Computed values

Within r²SCAN, BaSrPb6 (space group Fm-3m) (remark: doubtful: the cell and its end members may not have kept one structure) is found to have a SrPb3–BaPb3 mixing energy (Pm-3m endmembers as reference) of 5.028 meV/atom.